Simulation summary

GaAlSe3 (Cc, monoclinic) | r²SCAN+rVV10 and r²SCAN (remark: signs depend on the cell's orientation) | piezoelectric matrix element e31 (stress-charge form) 0.01 C/m2 | piezoelectric matrix element e32 (stress-charge form) 0.00 C/m2 | piezoelectric matrix element e33 (stress-charge form) 0.03 C/m2 | piezoelectric matrix element e35 (stress-charge form) 0.00 C/m2
ZnInAlTeSe3 (P1) | r²SCAN+rVV10 and r²SCAN (remark: signs depend on the cell's orientation) | piezoelectric matrix element e11 (stress-charge form) -0.04 C/m2 | piezoelectric matrix element e12 (stress-charge form) -0.03 C/m2 | piezoelectric matrix element e13 (stress-charge form) -0.01 C/m2 | piezoelectric matrix element e14 (stress-charge form) 0.13 C/m2 | piezoelectric matrix element e15 (stress-charge form) 0.04 C/m2 | piezoelectric matrix element e16 (stress-charge form) -0.01 C/m2
AgSc5S8 (F-43m, cubic) | r²SCAN (remark: signs depend on the cell's orientation) | piezoelectric matrix element e14 (stress-charge form) -0.08 C/m2
GeO (Pca2_1, orthorhombic) | r²SCAN+rVV10 and r²SCAN (remark: signs depend on the cell's orientation) | piezoelectric matrix element e15 (stress-charge form) 0.32 C/m2 | piezoelectric matrix element e24 (stress-charge form) 0.00 C/m2 | piezoelectric matrix element e31 (stress-charge form) 0.29 C/m2 | piezoelectric matrix element e32 (stress-charge form) -0.09 C/m2 | piezoelectric matrix element e33 (stress-charge form) 0.18 C/m2
CaMg2CrN4 (Pmn21) | r²SCAN (remark: signs depend on the cell's orientation) | piezoelectric matrix element e15 (stress-charge form) 0.09 C/m2 | piezoelectric matrix element e24 (stress-charge form) 0.53 C/m2 | piezoelectric matrix element e31 (stress-charge form) 0.79 C/m2 | piezoelectric matrix element e32 (stress-charge form) 0.27 C/m2 | piezoelectric matrix element e33 (stress-charge form) -0.94 C/m2
Ba5OSe4 (I4, tetragonal) | r²SCAN+rVV10 and r²SCAN (remark: signs depend on the cell's orientation) | piezoelectric matrix element e14 (stress-charge form) -0.06 C/m2 | piezoelectric matrix element e15 (stress-charge form) 0.14 C/m2 | piezoelectric matrix element e31 (stress-charge form) -0.05 C/m2 | piezoelectric matrix element e33 (stress-charge form) 0.39 C/m2
CaLaMo2O8 (I-4) | r²SCAN+U and HSE06 (remark: signs depend on the cell's orientation) | piezoelectric matrix element e14 (stress-charge form) -0.16 C/m2 | piezoelectric matrix element e15 (stress-charge form) -0.10 C/m2 | piezoelectric matrix element e31 (stress-charge form) -0.32 C/m2 | piezoelectric matrix element e36 (stress-charge form) 0.70 C/m2
BaNiIrO6 (P312, trigonal) | r²SCAN+U and HSE06 (remark: signs depend on the cell's orientation) | piezoelectric matrix element e14 (stress-charge form) -0.26 C/m2 | piezoelectric matrix element e22 (stress-charge form) -0.10 C/m2
Ga2TeSeS (Cc, monoclinic) | r²SCAN+rVV10 and r²SCAN (remark: signs depend on the cell's orientation) | piezoelectric matrix element e11 (stress-charge form) 0.21 C/m2 | piezoelectric matrix element e12 (stress-charge form) 0.10 C/m2 | piezoelectric matrix element e13 (stress-charge form) -0.05 C/m2 | piezoelectric matrix element e15 (stress-charge form) 0.09 C/m2 | piezoelectric matrix element e24 (stress-charge form) 0.11 C/m2 | piezoelectric matrix element e26 (stress-charge form) 0.06 C/m2
SrAg2SnSe2S2 (C2) | r²SCAN+rVV10 and r²SCAN (remark: signs depend on the cell's orientation) | piezoelectric matrix element e34 (stress-charge form) 0.02 C/m2 | piezoelectric matrix element e36 (stress-charge form) -0.14 C/m2
Pb3ZrTi2O9 (Cm, monoclinic) | r²SCAN (remark: signs depend on the cell's orientation) | piezoelectric matrix element e31 (stress-charge form) -3.66 C/m2 | piezoelectric matrix element e32 (stress-charge form) -1.40 C/m2 | piezoelectric matrix element e33 (stress-charge form) 3.30 C/m2 | piezoelectric matrix element e35 (stress-charge form) 6.19 C/m2
ZrSe2 (P6_3mc, hexagonal) | r²SCAN+rVV10 and r²SCAN (remark: signs depend on the cell's orientation) | piezoelectric matrix element e15 (stress-charge form) -0.07 C/m2 | piezoelectric matrix element e31 (stress-charge form) 0.05 C/m2 | piezoelectric matrix element e33 (stress-charge form) 0.06 C/m2
CaFeTeO6 (P312) | r²SCAN+U and PBEsol+U (remark: signs depend on the cell's orientation) | piezoelectric matrix element e14 (stress-charge form) 0.00 C/m2 | piezoelectric matrix element e22 (stress-charge form) -0.50 C/m2
Sr3LaNb3O12 (R3, rhombohedral) | r²SCAN (remark: signs depend on the cell's orientation) | piezoelectric matrix element e11 (stress-charge form) -0.59 C/m2 | piezoelectric matrix element e14 (stress-charge form) 0.11 C/m2 | piezoelectric matrix element e15 (stress-charge form) 0.78 C/m2 | piezoelectric matrix element e22 (stress-charge form) 0.27 C/m2 | piezoelectric matrix element e31 (stress-charge form) 0.17 C/m2 | piezoelectric matrix element e33 (stress-charge form) 0.37 C/m2
RhPSe (P2_13, cubic) | r²SCAN (remark: signs depend on the cell's orientation) | piezoelectric matrix element e14 (stress-charge form) 0.16 C/m2
CaYAl3O7 (P21) | r²SCAN (remark: signs depend on the cell's orientation) | piezoelectric matrix element e14 (stress-charge form) 0.01 C/m2 | piezoelectric matrix element e16 (stress-charge form) 0.14 C/m2 | piezoelectric matrix element e21 (stress-charge form) -0.07 C/m2 | piezoelectric matrix element e22 (stress-charge form) -0.16 C/m2 | piezoelectric matrix element e23 (stress-charge form) -0.30 C/m2 | piezoelectric matrix element e25 (stress-charge form) 0.37 C/m2